DFT results

DFT-r2SCAN run on intermetallic Ni2Rh3Pt10Ag3 (space group P-3m1) finished: magnetization M = 0.3 μ_B/atom